Simulation summary

## KSi₂P₃ (C2/c), vacant P site, Wyckoff position 8f (0.15, 0.32, 0.82)
r2SCAN with HSE06 band edges results
(+1/0) donor level above the valence band: 0.74 eV
(+1/0) donor level below the conduction band: 0.94 eV
(0/-1) acceptor level above the valence band: 1.15 eV
(0/-1) acceptor level below the conduction band: 0.54 eV